Sc4Pt3In (space group P4/mmm) / r²SCAN / density of states at the Fermi level 0.52 per eV per atom
LaYIr2Al (space group Imm2) / r²SCAN / density of states at the Fermi level 0.44 per eV per atom
Hf6MnSn2 (space group P-62m) / r²SCAN / density of states at the Fermi level 0.63 per eV per atom
La3NiPt2Zn3 (space group P-62m) / r²SCAN / density of states at the Fermi level 0.71 per eV per atom
La3NiGa3Ge2 (space group P-62m) / r²SCAN / density of states at the Fermi level 0.49 per eV per atom
RbReCl6 (space group R-3) / r2SCAN+rVV10 / density of states at the Fermi level 0.42 per eV per atom
Ca4Au3Ga (space group Pmm2) / r²SCAN / density of states at the Fermi level 0.64 per eV per atom
La2CuSn2 (space group C2/m) / r²SCAN / density of states at the Fermi level 0.34 per eV per atom